DFT results

1. CaNi2O4 (C2/c), neutral Ni vacancy, 28-atom cell: DFT-PBEsol average outward displacement of the defect's nearest neighbors 0.159 Å, greatest distance moved by any host atom 1.339 Å
2. Ca2NCl (P-3m1), oxygen at the nitrogen position, 1 out of 9: DFT-PBE calculated maximum gap around the Fermi energy 2.122 eV, calculated energy gap between occupied and unoccupied states 0.000 eV